We ran B2GP-PLYP-D3(BJ)//ωB97X-D3(BJ) on the gas-phase dissociative ionization e⁻ + ZnMe(NSi2H6) → Zn(NSi2H6)⁺ + CH3 + 2 e⁻ (remark: not checked against measurements) and found that its thermochemical threshold energy at 0 K is 11.28 eV.
We ran LC-ωPBE-D3(BJ)/SMD//B3LYP-D4 on the aqueous cleavage of the Zn-O bond of Zn(OH)(H2O)2-OIn(OH)2(H2O) (a cluster model of an oxide of In, Ga, Zn or Sn, such as IGZO or ITO) by F⁻ (3 further explicit waters, etchant at 1 mol/L, a path on which the metal first binds the new group) (remark: this method missed its lab check; the metal has fewer neighbors than in many solids, so may react far more easily than its film; the metal may hold too few waters; ωB97M-V's barriers on metals are below measured ones; forms with a further bridge, which can be much lower, were left out) and found that its Gibbs energy barrier at 25 °C (largest rise from the reactants or any minimum reached first) is 39.0 kJ/mol and its log10 of the Eyring rate per bond in s⁻¹ (25 °C, 1 mol/L of etchant) is 6.0.
When Si2H6 adsorbed on α-cristobalite SiO2(101) with 4.9 Si-CH3 per nm² (coverage 0.61 per nm², intact) is calculated with ωB97M-V//r2SCAN+rVV10 (remark: not checked against measurements), the adsorption energy (negative if bound) is -0.33 eV.
We ran B2GP-PLYP-D3(BJ)//ωB97X-D3(BJ) on the gas-phase ion-pair formation e⁻ + GaCl(NEt2) → GaCl⁻ + NEt2⁺ (rearranged) + e⁻ (remark: not checked against measurements) and found that its thermochemical threshold energy at 0 K is 5.82 eV.
We ran r2SCAN+rVV10 on a single Cu adatom on bare GaN(10-10) (remark: this method missed its lab check on metal adatoms) and found that its adsorption energy from the free atom (negative if bound) is -2.539 eV.
When a free pair of neutral carbon and cesium atoms (lowest electronic state found, head-on collision, by centre-of-mass energy) is calculated with scalar-relativistic r2SCAN (remark: not checked against measurements), the distance of closest approach (at 1 eV) is 1.785 Å, the distance of closest approach (at 3 eV) is 1.638 Å, the distance of closest approach (at 10 eV) is 1.415 Å, the distance of closest approach (at 30 eV) is 1.185 Å, the distance of closest approach (at 100 eV) is 0.914 Å and the distance of closest approach (at 300 eV) is 0.661 Å.
We ran r2SCAN ΔSCF on r2SCAN+rVV10 geometries on a surface Zn atom (bonded to 4 O, and to O of the adsorbate; 1.1 Å below the adsorbate-free surface's top heavy atom) beside the adsorbed product of the step OH* + CF3COOH → O2CCF3* + H2O on ZnO(0001) (wurtzite, hydroxylated, 5.6 bridging OH/nm²) (coverage 0.92 per nm²) (remark: its lab check passed, but had no case like this; the slab has an unscreened polarization field; the product may have lower forms) and found that its final-state (screening) part of the Zn 2p3/2 shift (relative to the substrate's own line) is 0.37 eV.
When an O atom (bonded to 1 In, 1 Ga and 2 Zn; 2.96 Å from the defect) at an O vacancy holding one H (charge +1; as H on metal; the missing O was bonded to 3 In and 1 Zn; nearest metals Zn at 1.8 Å, In at 2.2 Å, In at 2.3 Å, In at 2.5 Å and Zn at 3.0 Å) in am-InGaZnO4 is calculated with r2SCAN meta-GGA (remark: not checked against measurements; a learned potential made the glass; without the cell's charged background, about 0.2 eV higher per unit of positive charge; with the core hole its sign may differ), the initial-state O 1s binding-energy shift (relative to its element's mean in the defect-free film) is 0.00 eV and the initial-state O 1s binding-energy shift (relative to the same atom without the defect) is 0.24 eV.
When SiI(CH3)3 adsorbed on the Cu(111) surface is calculated with rev-vdW-DF2, the zero-point energy change on adsorption is 0 eV, the net Bader charge on the adsorbate is 0.09 e, the work function change on adsorption (one adsorbate per 0.9 nm²) is -1.30 eV and the highest harmonic wavenumber of the adsorbate is 3034 cm-1.
When gaseous CrBr⁺ (cation of: chromium monobromide) is calculated with ωB97M-V//ωB97X-D3(BJ), the ground-state spin multiplicity is 5.
We ran r2SCAN+rVV10//rev-vdW-DF2 on the elementary step cyclo[C(CHC)CHCCHCHCH]* → cyclo[C(CHC)CCCHCHCH]* + H* on the Ru(0001) surface (remark: not checked against measurements) and found that its reaction energy (each species adsorbed separately) is 0.25 eV.
When adsorbed Mo(PF3)5 on Mo(110) with preadsorbed N at 4.6 atoms/nm² (1.75 nm² cell) is calculated with rev-vdW-DF2 (remark: the layer rearranges into a higher form than its reference, and a lower one may exist; an adsorbed state may be short-lived; the search may have missed a lower arrangement of the layer), the shortest bond from adsorbate Mo to surface Mo is 2.69 Å, the shortest bond from adsorbate F to surface Mo is 2.29 Å, the shortest bond from adsorbate P to surface Mo is 2.35 Å, the longest Mo-P bond length within the adsorbate is 3.05 Å and the longest F-P bond length within the adsorbate is 1.72 Å.
We ran HSE06 hybrid DFT on a Cu substitutional in diamond-cubic germanium (remark: an unsure finite-size correction; spin-orbit coupling matters here, and is left out; less sure for a partly filled d or f shell; a charge may not be stable; this method missed its lab check) and found that its transition level above valence band (-2/-3) is 0.73 eV and its transition level below conduction band (-2/-3) is 0.03 eV.
We ran LAK ΔSCF on r2SCAN geometries on an added O atom (bonded to 6 Ti at 2.14 to 2.23 Å; 4.2 Å into the electrode from the electrode's outer plane against the amorphous HfO2) at O on N's site (4.2 Å into the electrode from the electrode's outer plane against the amorphous HfO2) in a stack of HfO2/SiO2 (both amorphous) between (001)-oriented TiN electrodes with O added at an areal density of 1.7 nm⁻² (remark: atoms' shifts narrowly missed their lab check; one small model of the interface) and found that its core-level O 1s binding energy (from the Fermi level, calibrated to one measured line) is 531.53 eV.
When AlH(CH3)2Br(ads) → Al(CH3)2Br(ads) + H(ads) on Al-terminated γ-TiAl(110) is calculated with harmonic transition-state theory on rev-vdW-DF2 (remark: this method missed its lab check on barriers; the saddle has no imaginary mode on a rigid slab), the log10 of the backward rate constant in s⁻¹ (300 °C, per site at unit coverages) is 7.5.
We ran HSE06 hybrid DFT on near-interface oxygen vacancy in a-Al2O3/a-InGaZnO4 (5.1 Å into the amorphous InGaZnO4 from interface 1, at a site bonded to 2 Ga + 2 Zn) (remark: one site in one model; includes a wider rearrangement of the stack; not converged with the cell's size; a lower structure may be missing; this method missed its lab check) and found that its effective correlation energy U (charge +1) is -1.56 eV.
When the band of the rock of CH3 bonded to Si (mixed with the antisymmetric Si-C stretch of CH3 bonded to Si; the 2nd highest in wavenumber of 3 such; 2 modes per cell) at the reacting site after the step O-H* + SiMe3(NMe2) → O-SiMe3* + HNMe2 on hydroxylated monoclinic HfO2(001), with 7.6 bridging OH per nm² (1.1 nm² cell) is calculated with DFT (PBEsol) (remark: not checked against measurements; the product may have lower forms), the infrared intensity (per cell, field normal to the surface) is 0.6 km/mol.
We ran transition-state theory on r2SCAN+rVV10 on tetrakis(dimethylamido)hafnium adsorbed on a full inhibitor layer of butanoic acid (bound by nPrCOOH + NH2* → C4H7O2* + NH3; 4.3 per nm²), less one molecule per cell, on a-Si3N4 with 4.3 NH2/nm² and 4.3 NH/nm² (1.16 nm² cell) (remark: not checked against measurements; one patch of a glass that a learned potential made; the slab has a lower form; with estimated vibrations) and found that its Arrhenius activation energy of molecular desorption (250 °C) is 0.67 eV, its log10 of the prefactor of molecular desorption in s⁻¹ (250 °C) is 19.1, its log10 of the rate constant of molecular desorption in s⁻¹ (150 °C) is 11.1 and its log10 of the rate constant of molecular desorption in s⁻¹ (250 °C) is 12.7.
When an In atom (bonded to O and 2 C) of gaseous isopropoxodimethylindium (InMe2(OiPr)) (isolated molecule) is calculated with r2SCAN ΔSCF on r2SCAN+rVV10 geometries (remark: its lab check passed, but lacked some of these elements), the core-level In 3d5/2 binding-energy shift (relative to In bonded to 3 C in gaseous InMe3) is 0.22 eV, the initial-state part of the In 3d5/2 shift (relative to In bonded to 3 C in gaseous InMe3) is 0.26 eV and the final-state (screening) part of the In 3d5/2 shift (relative to In bonded to 3 C in gaseous InMe3) is -0.04 eV.
We ran r2SCAN+rVV10 on SrZrO3 perovskite ((001) film at -2% biaxial strain, space group P21/m, pseudocubic axes a ≤ b) (remark: this method missed its lab check; r2SCAN+rVV10 missed a lab check of how strain shifts anatase's soft mode) and found that its soft-mode frequency along a is 146 cm-1, its soft-mode frequency along b is 143 cm-1, its soft-mode frequency along c is 97 cm-1, its soft-mode share of the ionic permittivity along a is 0.22, its soft-mode share of the ionic permittivity along b is 0.19 and its soft-mode share of the ionic permittivity along c is 0.11.
When P at the Σ9 (114)[1-10] symmetric tilt grain boundary in bcc W (one solute atom per 0.85 nm²) is calculated with RPBE (remark: the same calculation in r2SCAN missed its lab check), the segregation energy from a substitutional site in bulk W (negative if bound) (most stable site) is -2.75 eV.
When an O atom (bonded to 2 Hf at 1.96 to 1.99 Å and 1 Ti at 2.06 Å; 2.0 Å into the monoclinic HfO2(010) from the electrode's outer plane) in a stack of m-HfO2(010) with TiN(001) top and bottom electrodes is calculated with PBEsol ΔSCF on r2SCAN geometries (remark: atoms' shifts narrowly missed their lab check; one small model of the interface; the stack has a lower, rebuilt form; the shift's zero is unsure by a few tenths of an eV), the core-level O 1s binding-energy shift (relative to the mean line 3 to 5.5 Å from the metal in the monoclinic HfO2(010)) is -0.29 eV, the initial-state part of the O 1s shift (relative to the mean line 3 to 5.5 Å from the metal in the monoclinic HfO2(010)) is -0.16 eV and the final-state (screening) part of the O 1s shift (relative to the mean line 3 to 5.5 Å from the metal in the monoclinic HfO2(010)) is -0.13 eV.
When CCCHCHCC adsorbed on Al/Ni-terminated NiAl(110) is calculated with RPBE//rev-vdW-DF2 (remark: the same calculation in rev-vdW-DF2 missed its lab check), the formation energy (against CH4(g) and H2(g)) is 10.67 eV.
When polar orthorhombic (Pca21) HfO2 with C on 3.12% of the cation sites (stress-free, one quasi-random Hf31CO64 cell) is calculated with DFT (PBEsol) (remark: not checked against measurements), the Hill bulk modulus is 210 GPa and the Hill shear modulus is 105 GPa.
When an O atom (of a hydroxyl; neighbours Zn at 2.02 Å (which has 4 O), In at 2.19 Å (6 O); H at 0.993 Å; 0.99 Å from the defect) at interstitial H (charge -1; as a hydroxyl; nearest metals Zn at 2.5 Å, Zn at 2.5 Å, Zn at 2.6 Å, In at 2.6 Å and In at 2.6 Å) in non-crystalline In-Zn oxide of metal composition In:Zn = 1:1 is calculated with r2SCAN meta-GGA (remark: such values missed their lab check; a learned potential made the glass; metals trap two of the electrons, and in HSE06 such forms are almost never as stable as charge +1), the quadrupole coupling C_Q of ¹⁷O is -5.62 MHz and the field-gradient asymmetry η is 0.53.
We ran ωB97X-D3(BJ) on gaseous SiHCl2CH2CHCH2 and found that its dipole moment is 1.85 D.
When an isolated pair of neutral Cd and I atoms (lowest electronic state found, classical scattering by the repulsive part of the potential, I striking Cd at rest, by laboratory energy) is calculated with scalar-relativistic r2SCAN (remark: not checked against measurements), the nuclear stopping cross section (at 213 eV) is 587 eV Å², the nuclear stopping cross section (at 639 eV) is 1150 eV Å², the nuclear stopping cross section (at 2129 eV) is 2190 eV Å² and the nuclear stopping cross section (at 6387 eV) is 3540 eV Å².
When atomic S adsorbed on Si(100)-(2×1), with one OH and one H on each dimer, and every OH on the same side of the row (coverage 0.85 per nm²) is calculated with rev-vdW-DF2//r2SCAN+rVV10 (remark: not checked against measurements; a bond of the surface opens), the adsorption energy (negative if bound) is -4.58 eV.
When the reactant complex of the gas-phase ligand exchange MoO2Br2 + BH3 → MoH(O)2Br + BH2Br (singlet) is calculated with ωB97X-D3(BJ), the B-Br distance (bond that the reaction forms) is 3.75 Å and the B-Br Mayer bond order (bond that the reaction forms) is 0.00.
When an In atom (bonded to 6 O; to 5 O without the defect; 2.77 Å from the defect) at interstitial H (charge +1; as a hydroxyl; nearest metals Ga at 2.5 Å, Zn at 2.7 Å, In at 2.8 Å, Ga at 3.4 Å and Ga at 3.4 Å) in amorphous In-Ga-Zn-O (In:Ga:Zn = 1:3:2) is calculated with LAK on r2SCAN geometries (remark: such values missed their lab check, which had only other elements; a learned potential made the glass), the quadrupole coupling C_Q of ¹¹⁵In is 306 MHz.
We ran r2SCAN meta-GGA on migration of the rhodium self-interstitial along the Σ3 (111) symmetric grain boundary ([1-10] tilt axis) in CsCl-type RhAl (remark: not checked against measurements; the defect's lowest form includes an antisite, and might come apart) and found that its segregation energy from the same defect in bulk RhAl (negative if bound) is -5.59 eV.
We ran HSE06 hybrid DFT on wurtzite AlN with Zn on 8.33% of the cation sites and Sn on 8.33% of the cation sites (stress-free, one quasi-random Al40Zn4Sn4N48 cell, single domain) (remark: not checked against measurements) and found that its elastic constant C11 is 373 GPa, its elastic constant C12 is 135 GPa, its elastic constant C13 is 108 GPa, its elastic constant C33 is 351 GPa and its elastic constant C44 is 108 GPa.